Calculated properties

When Ti2Pd2InGa (P-6m2) is calculated with HSE06 (remark: doubtful: it includes the strain energy of another functional's geometry), the formation energy is -0.62 eV per atom.